Simulation summary

Compound & Case & Method & Remark & Result \\
\hline
gallium(III) phosphide (GaP) & substitutional O impurity at the P site, charge +1, atom: P with 4 Ga at 2.30 to 2.39 Å, 4.2 Å from the defect & HSE06 ΔSCF on r2SCAN geometries & such values missed their lab check, which had only other elements & P 2p binding energy shift with respect to the pristine bulk 0.46 eV \\
gallium(III) nitride (GaN) & complex formed by a substitutional P impurity at the N site and a N interstitial, charge -1, atom: P with 1 N at 1.69 Å and 3 Ga at 2.14 to 2.40 Å, part of the defect & PBEsol ΔSCF on r2SCAN geometries & such values missed their lab check, which had only other elements & P 2p core-level binding energy shift relative to substitutional P on the Ga site in charge state +2 -6.17 eV \\